Computed values

Within DFT-PBE, orthorhombic LaTe3 (Cmcm) is found to have a density of states within about 0.2 eV of the Fermi energy of 0.244 states/eV per atom.

A neutral Mg vacancy in KMgP (P4/nmm) (24-atom cell) was studied in DFT (LDA) (remark: doubtful), where its total magnetic moment per cell equals 0.228 Bohr magnetons and its largest atomic spin magnetic moment equals 0.023 Bohr magnetons.

A germanium dopant on a gallium site (site 2 of 4) in monoclinic CdGa4As4Se (Cm) (1 in 12) was studied in DFT-PBE, where its lattice constant a equals 7.188 Å, its b lattice parameter equals 4.147 Å, its lattice parameter c equals 17.12 Å, its average distance from the impurity site to the 4 nearest atoms equals 2.542 Å and its relative change in volume per atom equals 1.146 %.

Al3P2As (C222) was studied in DFT-PBEsol, where its lattice constant a equals 5.545 Å, its b lattice parameter equals 16.63 Å and its lattice parameter c equals 5.545 Å.